With r2SCAN meta-GGA, we obtain for NaCo3GeO8 (space group R-3m) a volumetric mass density of 4.36 g/cm3, a ΔE vs. competing phases of 25 meV/atom, a cohesive energy of 4.66 eV atom⁻¹ and a N(E_F) of 0.20 per eV per atom. Calculations on Rb₄Ni₁₁O₂₄ (space group P1̄) with r²SCAN+U yield a volumetric mass density of 4.26 g/cm3 and a ΔE vs. competing phases of 64 meV/atom. Calculations on LiGdAg₃Ir₃(SO₄)₈ (space group C2) with r2SCAN meta-GGA yield a volumetric mass density of 4.98 g/cm3, a ΔE vs. competing phases of 30 meV/atom and a cohesive energy of 4.46 eV atom⁻¹. With r2SCAN meta-GGA, we obtain for Ni₄Al₅ (space group I4/mmm) a volumetric mass density of 5.61 g/cm3, a cohesive energy of 4.65 eV atom⁻¹ and a N(E_F) of 0.351 per eV per atom. With r2SCAN meta-GGA, we obtain for HfTi₁₂ (space group P6̄) (no spin) a volumetric mass density of 5.51 g/cm3, a cohesive energy of 4.80 eV atom⁻¹ and a N(E_F) of 0.74 per eV per atom. Calculations on Sc₂Ti₂N₃ (space group C2/m) with r2SCAN meta-GGA yield a volumetric mass density of 4.54 g/cm3, a cohesive energy of 6.32 eV atom⁻¹ and a N(E_F) of 0.424 per eV per atom. Calculations on diselenium pentoxide (space group P2₁/c) with r²SCAN+rVV10 yield a volumetric mass density of 3.72 g/cm3, a ΔE vs. competing phases of 80 meV/atom and a cohesive energy of 3.38 eV atom⁻¹. Calculations on LiCu₁₅B₁₆OSe₃₁ (space group P1) with r²SCANh yield a volumetric mass density of 5.60 g/cm3. Calculations on Er₃As₅O₁₂ (space group P1) with r2SCAN meta-GGA yield a volumetric mass density of 6.17 g/cm3 and a ΔE vs. competing phases of 27 meV/atom. With r²SCAN+U, we obtain for Mg3NiO4 (space group Cmmm) a volumetric mass density of 4.39 g/cm3 and a ΔE vs. competing phases of 8 meV/atom. Calculations on Na2(BH4)Cl (space group P-3m1) with r²SCAN+rVV10 yield a volumetric mass density of 1.67 g/cm3, a ΔE vs. competing phases of 29 meV/atom and a cohesive energy of 3.20 eV atom⁻¹. With r²SCAN+rVV10, we obtain for LiAlGeSe₄ (space group I4̄) a volumetric mass density of 4.03 g/cm3, a ΔE vs. competing phases of 12 meV/atom and a cohesive energy of 3.72 eV atom⁻¹. With r2SCAN meta-GGA, we obtain for Cr4B3N (space group Cmcm) a volumetric mass density of 6.28 g/cm3, a ΔE vs. competing phases of 51 meV/atom, a cohesive energy of 5.17 eV atom⁻¹ and a N(E_F) of 0.48 per eV per atom. Calculations on Li3Ti3W5Os5Ir3Si8 (space group Amm2) with r2SCAN meta-GGA yield a volumetric mass density of 11.55 g/cm3, a ΔE vs. competing phases of 91 meV/atom, a cohesive energy of 6.34 eV atom⁻¹ and a N(E_F) of 0.03 per eV per atom. Calculations on CaNb2Se4 (space group Pbcm) with r2SCAN meta-GGA yield a volumetric mass density of 5.63 g/cm3, a ΔE vs. competing phases of 28 meV/atom and a cohesive energy of 4.96 eV atom⁻¹. Calculations on double perovskite NiMnIn₂O₆ with r²SCAN+U yield a volumetric mass density of 7.00 g/cm3 and a ΔE vs. competing phases of 43 meV/atom. Calculations on CsNb3O6 (space group R-3) with r2SCAN meta-GGA yield a volumetric mass density of 4.90 g/cm3, a ΔE vs. competing phases of 62 meV/atom and a cohesive energy of 6.30 eV atom⁻¹. With r2SCAN meta-GGA, we obtain for Mg₂Ta₂Mo₃N₈ (space group Cmcm) a volumetric mass density of 8.70 g/cm3, a ΔE vs. competing phases of 42 meV/atom, a cohesive energy of 6.00 eV atom⁻¹ and a N(E_F) of 0.01 per eV per atom. With r2SCAN meta-GGA, we obtain for PbSnO₂F₄ (space group P1̄) a volumetric mass density of 6.70 g/cm3, a ΔE vs. competing phases of 202 meV/atom and a cohesive energy of 3.86 eV atom⁻¹. Calculations on MnSiTe3 (space group Cc) with r2SCAN meta-GGA yield a volumetric mass density of 4.95 g/cm3, a ΔE vs. competing phases of 64 meV/atom and a cohesive energy of 3.18 eV atom⁻¹. With r2SCAN meta-GGA, we obtain for β-strontium hafnium sulfide a volumetric mass density of 5.17 g/cm3, a ΔE vs. competing phases of 7 meV/atom and a cohesive energy of 5.49 eV atom⁻¹. Calculations on Cu₁₁Au₇Si₂ (space group P4/mmm) with r2SCAN meta-GGA yield a volumetric mass density of 12.93 g/cm3, a ΔE vs. competing phases of 29 meV/atom, a cohesive energy of 3.84 eV atom⁻¹ and a N(E_F) of 0.29 per eV per atom. Calculations on KMnW₂O₈ (space group C2/c) with r2SCAN meta-GGA yield a volumetric mass density of 4.92 g/cm3, a ΔE vs. competing phases of 50 meV/atom and a cohesive energy of 5.83 eV atom⁻¹. With r2SCAN meta-GGA, we obtain for Mg₂₅Al₂O₂₈ (space group R3̄m) a volumetric mass density of 3.59 g/cm3, a ΔE vs. competing phases of 16 meV/atom and a cohesive energy of 5.35 eV atom⁻¹.